HSE run on MoSi2C3 in P63mc, P substituting for C (P_C) (next to 3 Mo and 1 Si), 1 out of 24 (remark: doubtful: it includes the strain energy of another functional's geometry) finished: energy of substitution = -0.6 eV
HSE run on MgHg3Zn2Te6 in P3m1, neutral native Hg interstitial (Hg_i), calculated in a cell of 36 atoms finished: calculated largest energy gap near the Fermi level = 0.513 eV, calculated E_LUMO − E_HOMO = 0.513 eV
HSE run on Ta6Nb5 in C2/m, neutral Nb-on-Ta antisite (site 1 of 3), 33-atom cell finished: density of states within about 0.4 eV of the Fermi energy = 1.125 states/eV per atom
r2SCAN+D3(BJ)-ATM run on SrLaPt2P2 in P63/mmc, neutral La-on-Pt antisite defect (La_Pt), calculated in a cell of 48 atoms finished: density of states within about 0.4 eV of the Fermi energy = 0.317 states/eV per atom
HISS run on Hf2TiO6 in P42/mnm, (001) slab, 9.4 Å slab finished: calculated band gap E_g = 5.2 eV
r2SCAN+D3(BJ) run on TaNb2Mo2Si10 in Fmmm finished: formation energy = -0.5 eV/atom
MACE-MPA-0 (machine-learned potential) run on AgCoTe2 in R-3m finished: mean atomic volume = 25 Å^3/atom
HSE run on ZrSn2PtSe8 in C2, sheet, 1 layer (remark: doubtful: it includes the strain energy of another functional's geometry) finished: formation energy = -0.7 eV/atom